Simulation summary

With r2SCAN meta-GGA, we obtain for a (11-20)-oriented slab of YAu₂In (thickness: approx. 9 Å, indexing: ordered cell) a calculated energy band gap of 0.00 eV.
With HSE06 hybrid DFT, we obtain for tetragonal Sr₈AuP₅ (I-4, No. 82) a calculated largest energy gap near the Fermi level of 1.642 eV and a calculated electronic gap between occupied and empty levels of 1.642 eV.
With MACE-MPA-0 (machine-learned potential), we obtain for the (110) surface of HfRuCoAl (F-43m) (6.5 Å film) a γ_surf of 2.04 J/m².
With DFT (PBEsol), we obtain for orthorhombic MgNi₂H₃ (Cmce, No. 64) (remark: without LO-TO splitting) a highest Γ-point phonon frequency of 1694 cm-1.
Calculations on a neutral Ge vacancy in a sheet of Ge6SnSe8 (30-atom cell) with HSE06 hybrid DFT yield a calculated largest energy gap near the Fermi level of 1.073 eV and a calculated electronic gap between occupied and empty levels of 1.073 eV.
Calculations on a Zn_Ni center in tetragonal TiNiAl₅ (P4/mmm, No. 123) (sublattice concentration 1/4) with DFT (PBEsol) (remark: doubtful) yield a ΔE_sub of 2.48 eV.
Calculations on a Si_Sb center in tetragonal SrCaSb (I4/mmm, No. 139) (sublattice concentration 1/10) with DFT (PBEsol) yield a calculated electronic gap between occupied and empty levels of 0.000 eV.
With r2SCAN+D3(BJ)-ATM+SOC, we obtain for tetragonal Mg₂HgZnS₄ (I-42m, No. 121) (remark: doubtful: it includes the strain energy of another functional's geometry) a formation energy of -1.18 eV/atom.
With PET-OMAD-S (machine-learned potential), we obtain for Mg2Al3GaGe2N8 (Cm) a formation energy of -0.86 eV/atom.
With DFT (PBEsol), we obtain for rhombohedral Fe₃Co₃Ni (R3m, No. 160) a formation energy of 0.06 eV/atom.
With HSE06 hybrid DFT, we obtain for a neutral Ni_Sb center in hexagonal CoNi₂InSb (P-6m2, No. 187) (30-atom simulation cell, with respect to the elemental phases) (remark: doubtful: it includes the strain energy of another functional's geometry) a defect formation enthalpy ΔH_f of -1.50 eV.
With r2SCAN meta-GGA, we obtain for a (11-20)-oriented hexagonal InSn₃ surface (P-6m2, No. 187) (6.6 Å thick) (remark: doubtful: it includes the strain energy of another functional's geometry) a γ_surf of 0.21 J/m².
With DFT-LDA, we obtain for a Sr_Ba center (site 3 of 3) in orthorhombic Ba₅Pd₂Sn (Fmmm, No. 69) (sublattice concentration 1/20) (remark: doubtful: it includes the strain energy of another functional's geometry) a ΔE_sub of -0.11 eV.
Calculations on an As_Ge center (site 1 of 2) in cubic Fe₂AlGe (Pm-3m, No. 221) (sublattice concentration 1/8) with r2SCAN meta-GGA yield a density of states N(E) averaged over approximately E_F ± 0.4 eV of 0.797 states/eV per atom.
With r2SCAN+SOC, we obtain for a neutral Nb_Pd center in hexagonal NbPdGe (P-62m, No. 189) (simulation box of 27 atoms) a density of states N(E) averaged over approximately E_F ± 0.4 eV of 0.601 states/eV per atom.
With r2SCAN meta-GGA, we obtain for triclinic Ag₅In₄ (P-1, No. 2) a cell length a of 4.292 Å, a cell length b of 5.047 Å, a lattice parameter c of 9.366 Å, a crystal density of 9.162 g/cm³, an avg. NN distance r_NN of 2.906 Å and a shortest interatomic contact of 2.868 Å.
Calculations on a Pb_Sn center in A15 Mo₃Sn (Pm-3n, No. 223) (sublattice concentration 1/8) with BEEF-vdW (remark: doubtful: it includes the strain energy of another functional's geometry) yield a ΔE_sub of 1.61 eV.
With rVV10, we obtain for a 2D sheet of rhombohedral NbS₂ (R3m, No. 160) (layer count 1) a cleaving energy of 0.55 J/m².
Calculations on a (100)-oriented tetragonal VGe₂ surface (I4/mmm, No. 139) (9.7 Å thick) with optPBE-vdW (remark: doubtful: it includes the strain energy of another functional's geometry) yield a γ_surf of 1.74 J/m².
Calculations on hexagonal Y₂AuCuSi₂ (P-6m2, No. 187) with DFT (PBEsol) (remark: without LO-TO splitting) yield a highest Γ-point phonon frequency of 356 cm-1.
With r2SCAN meta-GGA, we obtain for a Li_In center in A15 Nb₃In (sublattice concentration 1/8) a ΔE_sub of 1.92 eV.
Calculations on a (10-10)-oriented rhombohedral PdGaO₂ surface (R-3m, No. 166) (8.4 Å thick) with MACE-MPA-0 (machine-learned potential) yield a γ_surf of 1.41 J/m².
Calculations on cubic Sc₂Pd (Fd-3m, No. 227) with SevenNet-0+D3(BJ) (machine-learned potential) yield a formation energy of -0.70 eV/atom.
Calculations on the (110) surface of Zr3RuO (Cmcm) (9.4 Å film) with HSE06 hybrid DFT yield a vacuum work function of 3.25 eV.
Calculations on monoclinic Zr₂NiGeSi (C2/m, No. 12) with vdW-DF3-opt2 yield a mean atomic volume of 16.3 Å3/atom.
Calculations on a neutral Tiᵢ center in trigonal Ti₉VSi₆ (P312, No. 149) (simulation box of 32 atoms) with r2SCAN meta-GGA yield a largest displacement of a host atom of 2.755 Å.
With r2SCAN meta-GGA, we obtain for a (100)-oriented tetragonal In₂Ga₂BAs₅ surface (I-4m2, No. 119) (4.0 Å thick) a VBM depth below vacuum of 4.89 eV.
With WC, we obtain for rhombohedral ZnSnF₆ (R-3, No. 148) a formation energy of -2.42 eV/atom.
With HSE06 hybrid DFT, we obtain for a (0001)-oriented rhombohedral Y₂Pt₆Si surface (R-3m, No. 166) (11.5 Å thick) a vacuum work function of 4.90 eV.
With r2SCAN meta-GGA, we obtain for a neutral V_Si center (site 2 of 5) in monoclinic Ge₂Si₉C (Cm, No. 8) (simulation box of 48 atoms) an average outward displacement of the defect's nearest neighbors of -0.553 Å and a largest displacement of a host atom of 2.017 Å.
Calculations on a Bi_Ti center (6-fold site) in cubic Ti₂Co (Fd-3m, No. 227) (sublattice concentration 1/16) with DFT (PBEsol) yield a ΔE_sub of 0.95 eV.
With r2SCAN meta-GGA, we obtain for a (10-10)-oriented hexagonal SrPt₃Si₂ surface (P6₃/mmc, No. 194) (10.9 Å thick) a density of states N(E) averaged over approximately E_F ± 0.2 eV of 0.488 states/eV per atom.